Simulation summary

compound & case & theory & surface energy σ [J/m2] \\
\hline
cuprite (cuprous oxide) & (221) surface & r²SCAN & 1.00 \\